DFT results

Calculations on a nearest-neighbor Ca_Ga–Sn_Ga pair in alpha-GaN (charge +1, spin 1/2, about C1 symmetry, nucleus: Ca with 5 N at 2.19 to 2.96 Å, part of the defect, 2.24 Å from the atom with the most spin) with DD-PBE0 on HSE06 geometries yield a quadrupole coupling eQVzz/h of ⁴³Ca of -2.78 MHz and a net spin on the atom (in its Voronoi cell) of 0.041 electrons.

With r2SCAN on HSE06 geometries, we obtain for a nearest-neighbor Ca_Zr–Ta_Zr pair in monoclinic O₂Zr (space group P2₁/c) (charge 0, spin 1/2, about C1 symmetry, nucleus: Ca with 7 O at 2.25 to 2.41 Å, part of the defect, 2.28 Å from the atom with the most spin) (remark: this charge is never the stable one) a quadrupole coupling eQVzz/h of ⁴³Ca of 1.54 MHz and a net spin on the atom (in its Voronoi cell) of -0.003 electrons.

With PBEsol on HSE06 geometries, we obtain for Ca on Al's site next to Ge on Al's site in α-Al2O3 (space group R-3c) (charge -1, spin 1/2, about C3 symmetry, nucleus: Ca with 6 O at 2.07 to 2.29 Å, part of the defect, 2.88 Å from the atom with the most spin) (remark: this charge is never the stable one) a quadrupole coupling eQVzz/h of ⁴³Ca of -5.06 MHz and a net spin on the atom (in its Voronoi cell) of -0.001 electrons.